AlAcLi$_2$Se$_3$S [Cm, monoclinic] by PBEsol → mean clamped-ion dielectric constant 6.338, static refractive index n(0) averaged over directions 2.517
NaKCs$_2$OI$_2$ [Immm, orthorhombic] by LDA → mean clamped-ion dielectric constant 3.283, static refractive index n(0) averaged over directions 1.812
ZnCdMgSe$_3$ [Cm, monoclinic] by PBEsol (remark: doubtful) → mean clamped-ion dielectric constant 6.445, Tr(κ$_L$)/3 at 300 K 5.977 W/mK, average lattice thermal conductivity of the isotopically pure crystal at 300 K 6.135 W/mK, static refractive index n(0) averaged over directions 2.539
TiHfZn$_2$N$_4$ [P2/m, monoclinic] by N12 (remark: doubtful) → mean clamped-ion dielectric constant 11.72, static refractive index n(0) averaged over directions 3.423
BaScF5 [P4/mmm], on the lattice of BaYF5 by PBEsol → mean clamped-ion dielectric constant 2.929, static refractive index n(0) averaged over directions 1.711, optical birefringence (extraordinary minus ordinary) -0.058
K$_4$SeS$_3$ [P3m1, trigonal] by r2SCAN → mean clamped-ion dielectric constant 3.252, static refractive index n(0) averaged over directions 1.803
VNaCl$_6$ [R$\bar{3}$, rhombohedral] by r2SCAN (remark: doubtful) → mean clamped-ion dielectric constant 4.418, static refractive index n(0) averaged over directions 2.102
Mg$_3$BeSeTe$_2$S [Cm, monoclinic] by LDA → mean clamped-ion dielectric constant 5.690, static refractive index n(0) averaged over directions 2.385